Within HSE, the ZnVO₃ (010) surface (P1̄) (terminated by O over VO, from the bulk band edges) is found to have an E_vac − E_VBM of 6.55 eV.